crystal; space group; method; bulk modulus [GPa]
LaPd5Si2; Immm; DFT-r2SCAN; 143
Y2CoIrZn; Imm2; DFT-r2SCAN; 103
Sr4SbI5; C2/m; r2SCAN+rVV10; 18
Gd2HfO5; Pnma; DFT-r2SCAN; 129